{"compound": "sphalerite ZnSe", "system": "sodium-on-zinc substitution (Na_Zn), with the pure elements as reservoirs", "method": "DFT-HSE06", "remark": "not checked against measurements", "defect formation energy at mid-gap [eV]": 0.63, "lowest-formation-energy charge state at midgap [e]": -1, "formation energy at the VBM for charge state 0 [eV]": 1.53, "formation energy at the VBM for charge state -1 [eV]": 1.84}